DFT results

Formula & Space group & System & Functional & Remark & Result \\
\hline
4H-carborundum & P6$_3$mc, #186 & antisite C on the Si sublattice adjacent to a N atom occupying a C lattice site, in its lowest form at each charge & hybrid DFT (HSE06) & not checked against measurements & lowest principal value of the elastic dipole (positive if it expands the crystal) (charge +1, Fermi level at the valence band top) -22.9 eV; middle principal value of the elastic dipole (positive if it expands the crystal) (charge +1, Fermi level at the valence band top) -16.6 eV; highest principal value of the elastic dipole (positive if it expands the crystal) (charge +1, Fermi level at the valence band top) 1.9 eV \\
theta-aluminium oxide & - & Zr at an interstitial site, in the lowest form on its migration path & DFT-PBEsol & a rival form or path lies close; not checked against measurements & lowest principal value of the elastic dipole (positive if it expands the crystal) (charge +2, Fermi level at the valence band top) 23.4 eV; middle principal value of the elastic dipole (positive if it expands the crystal) (charge +2, Fermi level at the valence band top) 29.7 eV; highest principal value of the elastic dipole (positive if it expands the crystal) (charge +2, Fermi level at the valence band top) 33.8 eV \\
HfO2 & Pca21 & F on O's site next to Zr on Hf's site, in its lowest form at each charge & DD-r2SCAN & not checked against measurements & lowest principal value of the elastic dipole (positive if it expands the crystal) (charge +1, Fermi level at the valence band top) -2.4 eV; middle principal value of the elastic dipole (positive if it expands the crystal) (charge +1, Fermi level at the valence band top) 2.2 eV; highest principal value of the elastic dipole (positive if it expands the crystal) (charge +1, Fermi level at the valence band top) 3.9 eV \\